Calculated properties

In experiments on unstrained NbS2Cl2 (C2/m), the band gap is 1.89 eV (single crystal, 298 K, indirect, optical absorption).
Task: estimate the GW (G₀W₀@PBEsol) result for NbS<sub>2</sub>Cl<sub>2</sub> in C2/m, #12 (-1.2% uniaxial strain along [001]).
Answer: calculated VBM–CBM gap 2.43 eV